Computed values

- 1.3×10²¹ cm⁻³ Bi-doped SiC (polytype 4H, P63mc, C-site dopant fraction 2.78%), charge-neutral periodic doping, hexagonal site bonded to 4 silicon atoms, cell fixed to the undoped r2SCAN lattice, dopant site symmetry 3m, no spin-orbit interaction: LAK on r²SCAN geometries (remark: not checked against measurements; another form is close in energy, and other methods may prefer it; its carriers are neither clearly free nor bound; the valence band edge is ill-defined) calculated mean energy of the lowest minority-spin impurity band in the gap (above the valence band edge) 0.34 eV, calculated bottom of the lowest minority-spin impurity band in the gap (above the valence band edge) 0.10 eV, calculated top of the lowest minority-spin impurity band in the gap (above the valence band edge) 1.03 eV, filling of the lowest minority-spin impurity band in the gap 100 %, share on Bi of the lowest minority-spin impurity band in the gap 30 %, share on Bi's neighbors of the lowest minority-spin impurity band in the gap 15 %
- cubic SiC (3C, F-43m) doped with 7.6×10²⁰ cm⁻³ Ga (1.56% of the C sites), periodic dopants in charge state q = 0, undoped lattice parameters from r2SCAN, w/o SOC: DFT-r2SCAN (remark: not checked against measurements) calculated mean energy of the lowest minority-spin impurity band in the gap (above the valence band edge) 0.96 eV, calculated bottom of the lowest minority-spin impurity band in the gap (above the valence band edge) 0.80 eV, calculated top of the lowest minority-spin impurity band in the gap (above the valence band edge) 1.41 eV, filling of the lowest minority-spin impurity band in the gap 96 %, share on Ga of the lowest minority-spin impurity band in the gap 31 %, share on Ga's neighbors of the lowest minority-spin impurity band in the gap 27 %
- 4H-SiC (P63mc) with Ga on 6.25% of the C sites (3.0×10²¹ cm⁻³), periodic array of neutral dopants, site beside 4 Si (hexagonal), at the undoped r2SCAN lattice, site symmetry 3m, no spin-orbit coupling: DFT-r2SCAN (remark: not checked against measurements; another form is close in energy, and other methods may prefer it; the valence band edge is ill-defined) calculated mean energy of the lowest minority-spin impurity band in the gap (above the valence band edge) 0.060 eV, calculated bottom of the lowest minority-spin impurity band in the gap (above the valence band edge) -0.69 eV, calculated top of the lowest minority-spin impurity band in the gap (above the valence band edge) 0.72 eV, filling of the lowest minority-spin impurity band in the gap 100 %, share on Ga of the lowest minority-spin impurity band in the gap 29 %, share on Ga's neighbors of the lowest minority-spin impurity band in the gap 30 %
- 3.0×10²¹ cm⁻³ N-doped SiC (polytype 4H, P63mc, Si-site dopant fraction 6.25%), ordered array of neutral impurities on quasi-cubic (k) sites, 4 nearest-neighbor C, pure host's r2SCAN lattice, local symmetry C_1h, spin-orbit coupling neglected: LAK on r²SCAN geometries (remark: not checked against measurements; another form is close in energy, and other methods may prefer it; the valence band edge is ill-defined) calculated mean energy of the lowest minority-spin impurity band in the gap (above the valence band edge) 0.23 eV, calculated bottom of the lowest minority-spin impurity band in the gap (above the valence band edge) -0.56 eV, calculated top of the lowest minority-spin impurity band in the gap (above the valence band edge) 0.79 eV, filling of the lowest minority-spin impurity band in the gap 100 %, share on N of the lowest minority-spin impurity band in the gap 15 %, share on N's neighbors of the lowest minority-spin impurity band in the gap 39 %
- 3.0×10²¹ cm⁻³ In-doped SiC (polytype 4H, P63mc, C-site dopant fraction 6.25%), charge-neutral periodic doping, hexagonal site bonded to 4 silicon atoms, cell fixed to the undoped r2SCAN lattice, dopant site symmetry 3m, no spin-orbit interaction: LAK on r²SCAN geometries (remark: not checked against measurements; another form is close in energy, and other methods may prefer it) calculated mean energy of the lowest minority-spin impurity band in the gap (above the valence band edge) 0.45 eV, calculated bottom of the lowest minority-spin impurity band in the gap (above the valence band edge) 0.04 eV, calculated top of the lowest minority-spin impurity band in the gap (above the valence band edge) 0.80 eV, filling of the lowest minority-spin impurity band in the gap 100 %, share on In of the lowest minority-spin impurity band in the gap 19 %, share on In's neighbors of the lowest minority-spin impurity band in the gap 29 %
- 1.0×10²¹ cm⁻³ Ga-doped SiC (polytype 4H, P63mc, C-site dopant fraction 2.08%), charge-neutral periodic doping, hexagonal site bonded to 4 silicon atoms, cell fixed to the undoped r2SCAN lattice, dopant site symmetry 3m, no spin-orbit interaction: LAK on r²SCAN geometries (remark: not checked against measurements; another form is close in energy, and other methods may prefer it; the valence band edge is ill-defined) calculated mean energy of the lowest minority-spin impurity band in the gap (above the valence band edge) 0.78 eV, calculated bottom of the lowest minority-spin impurity band in the gap (above the valence band edge) 0.75 eV, calculated top of the lowest minority-spin impurity band in the gap (above the valence band edge) 0.80 eV, filling of the lowest minority-spin impurity band in the gap 100 %, share on Ga of the lowest minority-spin impurity band in the gap 30 %, share on Ga's neighbors of the lowest minority-spin impurity band in the gap 26 %
- In-doped 3C-SiC (F-43m) with 3.12% of the C sites substituted (1.5×10²¹ cm⁻³), periodic dopants in charge state q = 0, undoped lattice parameters from r2SCAN, w/o SOC: LAK on r²SCAN geometries (remark: not checked against measurements) calculated mean energy of the lowest minority-spin impurity band in the gap (above the valence band edge) 1.72 eV, calculated bottom of the lowest minority-spin impurity band in the gap (above the valence band edge) 1.59 eV, calculated top of the lowest minority-spin impurity band in the gap (above the valence band edge) 2.05 eV, filling of the lowest minority-spin impurity band in the gap 98 %, share on In of the lowest minority-spin impurity band in the gap 31 %, share on In's neighbors of the lowest minority-spin impurity band in the gap 28 %
- germanium-doped P6₃mc GaN with 1.39% substitution on the nitrogen sublattice (6.1×10²⁰ dopant atoms/cm³), periodic dopants in charge state q = 0, undoped lattice parameters from r2SCAN, w/o SOC: LAK on r²SCAN geometries (remark: not checked against measurements) calculated mean energy of the lowest minority-spin impurity band in the gap (above the valence band edge) 0.88 eV, calculated bottom of the lowest minority-spin impurity band in the gap (above the valence band edge) 0.84 eV, calculated top of the lowest minority-spin impurity band in the gap (above the valence band edge) 0.90 eV, filling of the lowest minority-spin impurity band in the gap 100 %, share on Ge of the lowest minority-spin impurity band in the gap 29 %, share on Ge's neighbors of the lowest minority-spin impurity band in the gap 24 %
- Al-doped 3C-SiC (F-43m) with 3.7% of the C sites substituted (1.8×10²¹ cm⁻³), periodic dopants in charge state q = 0, undoped lattice parameters from r2SCAN, w/o SOC: TASK on r²SCAN geometries (remark: not checked against measurements; the valence band edge is ill-defined) calculated mean energy of the lowest minority-spin impurity band in the gap (above the valence band edge) 0.94 eV, calculated bottom of the lowest minority-spin impurity band in the gap (above the valence band edge) 0.48 eV, calculated top of the lowest minority-spin impurity band in the gap (above the valence band edge) 2.01 eV, filling of the lowest minority-spin impurity band in the gap 95 %, share on Al of the lowest minority-spin impurity band in the gap 22 %, share on Al's neighbors of the lowest minority-spin impurity band in the gap 36 %